{"compound": "Nb2As", "space_group": "I4/mmm", "method": "PET-OMat-S (machine-learned potential)", "formation energy [eV/atom]": -0.41}
{"compound": "In₄N₃P", "space_group": "Cm, no. 8", "method": "AM05", "remark": "doubtful: it includes the strain energy of another functional's geometry", "formation energy [eV/atom]": 0.02}
{"compound": "InCsF₃", "space_group": "Fm3̄m, no. 225", "method": "PBEsol", "formation energy [eV/atom]": -2.50}
{"compound": "BaZn2Sn", "space_group": "R-3m", "method": "SevenNet-0 (machine-learned potential)", "formation energy [eV/atom]": -0.34}
{"compound": "FrNS₃", "space_group": "R3m, no. 160", "method": "r2SCAN", "formation energy [eV/atom]": -0.06}
{"compound": "AlRuMn", "space_group": "P4/nmm, no. 129", "method": "LDA", "formation energy [eV/atom]": -0.30}
{"compound": "Zn₄SSeTe₂", "space_group": "P3m1, no. 156", "method": "PBEsol", "formation energy [eV/atom]": -0.52}
{"compound": "barium molybdate", "space_group": "I4₁/amd, no. 141", "method": "r2SCAN", "formation energy [eV/atom]": -2.73, "expt.": "BaMoO4 (I41/a): formation enthalpy = -373.8 kcal/mol, or -2.702 eV/atom (298 K)"}
{"compound": "Ru₃MoSi₄", "space_group": "R3, no. 146", "method": "LDA", "formation energy [eV/atom]": -0.59}
{"compound": "Al4PAs2Sb", "space_group": "I-4", "method": "r²SCAN+rVV10", "formation energy [eV/atom]": -0.52}
{"compound": "Al5N2As2Sb", "space_group": "R3m", "method": "rSCAN", "remark": "doubtful: it includes the strain energy of another functional's geometry", "formation energy [eV/atom]": -0.43}
{"compound": "AuInTe2", "space_group": "I-42d", "method": "rev-vdW-DF2", "formation energy [eV/atom]": -0.22}